Calculated properties

Crystal; Space group; Theory; Remark; Energy of mixing from KRb3Cl4F4 and KRb3Br4F4 in the Amm2 structure [meV/atom]
KRb3Br2Cl2F4; Amm2; SG4; doubtful: it includes the strain energy of another functional's geometry; -5.079